Simulation summary

crystal; space group; case; method; remark; result
cubic Cu (copper); Fm-3m; foreign Sb atom on the (111) crystal face, unreconstructed stepped (332) slab, type-B close-packed step edge with a triangular microfacet, terraces 11.7 Å across, 7.6 Å of step per Sb atom; r2SCAN+rVV10 on rescaled PBEsol geometries; "this method missed its lab check; sensitive to the k-mesh"; "binding energy to the step (from its best terrace site to its best step site, positive if it gathers at steps) 0.46 eV; change in the step energy per length (on moving the Sb from the terrace to the step) -61 meV/Å; log10 of the ratio of its best step site's occupancy to its best terrace site's (dilute Boltzmann estimate at 25 °C) 7.8; log10 of the ratio of its best step site's occupancy to its best terrace site's (dilute Boltzmann estimate at 200 °C) 4.9; log10 of the ratio of its best step site's occupancy to its best terrace site's (dilute Boltzmann estimate at 400 °C) 3.5"
bilayer of GaSe-type GaInS2 (S-Ga-In-S from the bottom) on SnSe2 in AbC AbbA stacking; -; bottom-up stacking notation, uppercase anions, strained into a commensurate 1×1 cell; DFT-LDA; not checked against measurements; "valence band maximum relative to the vacuum above -6.253 eV; conduction band minimum relative to the vacuum above -5.629 eV"
cubic zinc monosulfide; -; iron in an interstitial position; r2SCAN with HSE06 band edges; "a lower state may be missing; a further charge may be stable"; lowest stable charge 0.00 e
reaction Ir(C2H4)2(acac)* → Ir(CH3C(O)CC(CH3)O)(C2H4)2* + H* on Ir(211) precovered with 2.2 Si per nm²; -; 1.82 nm² cell, acac: acetylacetonate; harmonic transition-state theory on r2SCAN+rVV10//rev-vdW-DF2; "the same calculation in rev-vdW-DF2 missed its lab check on clean surfaces' barriers; an adsorbed state may be short-lived; may be too fast, as any rise to the separated fragments isn't counted"; "log10 of the forward rate constant in s⁻¹ (200 °C) 8.6; log10 of the forward rate constant in s⁻¹ (300 °C) 9.4; log10 of the forward rate constant in s⁻¹ (400 °C) 10.0"
bare CoSi2(111), ending in a Si-Co-Si trilayer; -; ordered monolayer of the thiol C12H26S (R-SH → RS* + ½ H2, R = dodecyl), 4.1 molecules per nm², 2 per cell; r2SCAN+rVV10 on rev-vdW-DF2 geometries; not checked against measurements; "reaction energy per molecule (from the uncoated surface and the gas, negative if favourable) -2.47 eV; work function of the uncoated surface 5.34 eV"
monoclinic gallium sesquioxide; -; tin-calcium pair (Sn_{Ga}–Ca_{Ga}), charge +1, spin 1/2, on the Ga site with 6 O at a mean 2.00 Å and the Ga site with 6 O at a mean 2.00 Å, about C1 symmetry, nucleus: O with 3 Ga at 1.86 to 1.95 Å, 2.76 Å from the atom with the most spin; DD-PBE0 on HSE06 geometries; -; "isotropic ¹⁷O hyperfine coupling a -8.59 MHz; axial ¹⁷O hyperfine coupling b (A∥ = a + 2b) -7.25 MHz; quadrupole coupling eQVzz/h of ¹⁷O 6.69 MHz; net spin on the atom (in its Voronoi cell) 0.038 electrons"
amorphous Ru46W28N26 with one added K atom; -; relaxed from the largest voids, site-averaged; PBEsol on r2SCAN geometries; "not checked against measurements; a learned potential made the glass"; solution energy (against bulk K) 1.44 eV
cyclo[CCHCH2CHCCHCH2CH]* + O* → cyclo[CCCH2CHCCHCH2CH]* + OH* on Pt(111); -; -; r2SCAN+rVV10//rev-vdW-DF2; the same calculation in rev-vdW-DF2 missed its lab check; activation barrier from the separately adsorbed reactants 1.65 eV
W on Ga's site with added H near the interface of amorphous Al2O3 on β-Ga2O3(-201); -; 7.0 Å from interface 1 on the β-Ga2O3 side; hybrid DFT (HSE06); "one site in one model; the passivant doesn't stay bonded at the defect; its depth differs with its charge; this method missed its lab check"; isotropic W-183 hyperfine coupling of the atom with the most spin (charge state +2) -146.2 MHz
cubic Cu2O (red copper oxide); Pn-3m; zinc-sodium pair (Zn_{Cu}–Na_{Cu}), in the q = +1 charge state; DFT (r2SCAN); such values missed their lab check; "initial-state O 1s binding-energy shift from the perfect crystal (one atom 0.9 Å from the defect's centre) 0.02 eV; initial-state O 1s binding-energy shift from the perfect crystal (one atom 3.2 Å from the defect's centre) 0.74 eV; initial-state O 1s binding-energy shift from the perfect crystal (one atom 3.7 Å from the defect's centre) -0.54 eV; initial-state O 1s binding-energy shift from the perfect crystal (one atom 4.1 Å from the defect's centre) 0.60 eV; initial-state O 1s binding-energy shift from the perfect crystal (one atom 4.2 Å from the defect's centre) 0.58 eV"
Si(CH3)3(OC(CH3)(CHC(CH3)(O)))* → Si(CH3)2(OC(CH3)(CHC(CH3)(O)))* + CH3* on the Ni(111) surface; -; -; optB88-vdW//rev-vdW-DF2; the same calculation in rev-vdW-DF2 missed its lab check; "activation barrier from the adsorbed reactant 1.18 eV; energy of the transition state relative to the gas-phase reactant -0.82 eV"
cubic NbN (niobium(III) nitride); Fm-3m; tensile axis ∥ [210], all other σij = 0; DFT (r2SCAN); in r2SCAN the structure is unstable, or nearly so, even before it's strained; "volume change (at 6.9% tensile strain) 1.8 %; volume change (at 7.5% tensile strain) 1.5 %"